First-principles data

Formula  Space group  Case  Functional  Remark  Result
tetragonal SrTi2SnO6  I4mm  -  r2SCAN  -  net spin moment 0.0 μ_B/atom
monoclinic BiRe2O6  C2/c  -  r2SCAN, intrinsic part, bands filled at 300 K  -  spin Hall conductivity (r2SCAN) -19 ħ/e S/cm; unconventional spin Hall conductivity (r²SCAN, spin polarisation along the spin flow) 241 ħ/e S/cm
orthorhombic CsNdCuTe3  Cmcm  -  optB86b-vdW  -  mean atomic volume 35 Å^3/atom
monoclinic NaSbSe2  C2/c  -  r2SCAN  -  mean atomic volume 27 Å^3/atom
Mg2Zr7O16  P-1  temperature: 300  Boltzmann equation in PET-MAD, on a structure that the potential relaxed and DFT didn't  -  κC/(κP + κC) at 300 K (phonon BTE, ML potential) 38.03 %; phonon MFP at 50% of cumulative κL at 300 K from the Boltzmann transport equation with an MLIP 14.0 nm; aa component of the lattice thermal conductivity tensor at 300 K (phonon Boltzmann equation, ML interatomic potential) 2.54 W/m-K; κph,b (300 K, MLIP + BTE) 2.52 W/m-K; lattice thermal conductivity along [001] at 300 K obtained by solving the BTE with MLIP force constants 2.48 W/m-K
rhombohedral Ru4SnGe3  R3  -  r2SCAN  -  net spin moment 0.0 μ_B/atom
CuPt3O4  Cmmm  -  r2SCAN+U  the magnetic order is undecided  net spin moment 0.1 μ_B/atom
tetragonal CdZnP4  P41  -  HSEsol  -  static dielectric constant ε0 10
GeSi3C4  Pmc21  -  G0W0@r2SCAN  -  G₀W₀ valence-band complexity factor 1.4; G0W0 hole effective mass along the lightest direction 0.43 m₀; mh* (G0W0, heaviest direction) 2.48 m₀; assured G₀W₀ valence-band complexity factor 1.4; assured DOS mass md* for holes from G₀W₀ 1.08 m₀
rhombohedral CdZnS2  R3m  temperature: 300  Boltzmann equation in PET-MAD, on a structure that the potential relaxed and DFT didn't  -  κC/(κP + κC) at 300 K (phonon BTE, ML potential) 1.13 %; 4-phonon scattering normalised by total scattering for heat-transporting modes at 300 K (phonon Boltzmann equation, MLFF) 21.9 %; phonon MFP at 50% of cumulative κL at 300 K from the Boltzmann transport equation with an MLIP 83.7 nm; aa component of the lattice thermal conductivity tensor at 300 K (phonon Boltzmann equation, ML interatomic potential) 9.28 W/m-K; κph,b (300 K, MLIP + BTE) 9.28 W/m-K; lattice thermal conductivity along [001] at 300 K obtained by solving the BTE with MLIP force constants 8.79 W/m-K
tetragonal TiTa  P4/nmm  -  r2SCAN  -  mean atomic volume 18 Å^3/atom
hexagonal Na3HTe  P63/mmc  -  HSE06  -  theoretical band-gap energy 3.4 eV